DFT results

compound  space group  functional  mean combined spin moment of each Ir atom and the polarization it induces [μ_B]
trigonal LaYIrO$_6$  P$\bar{3}$1c  DFT-r2SCAN  3